Calculated properties

compound; symmetry; functional; plasma frequency [eV]; rms Fermi velocity [×10⁵ m/s]; resistivity times mean free path [×10⁻¹⁶ Ω m²]; lowest plasma frequency [eV]; highest plasma frequency [eV]; resistivity times mean free path along best axis [×10⁻¹⁶ Ω m²]
LaMnC2; Amm2; r2SCAN; 2.48; 3.91; 32.5; 1.78; 2.78; 25.4
La6CuGa; I4/mmm; r2SCAN; 2.82; 3.05; 20.4; 2.05; 3.14; 17.2
Ca2IrIn3; P6_3/mmc; r2SCAN; 3.58; 5.10; 20.5; 3.57; 3.58; 20.0
Ta5RuRh4; P4/mmm; r2SCAN; 6.19; 5.36; 7.40; 5.12; 6.66; 6.42
CaZnPb; P6_3mc; r2SCAN; 1.54; 4.84; 106; 1.11; 1.72; 87.8
Sc6Pt5Ag; Immm; r2SCAN; 5.36; 5.63; 10.2; 4.86; 5.62; 9.19
SrAg7Zn5; Imm2; r2SCAN; 5.83; 8.62; 13.0; 5.64; 6.09; 11.8
CmNi2Pt3; P6/mmm; r2SCAN; 4.59; 3.94; 9.79; 4.26; 5.19; 7.20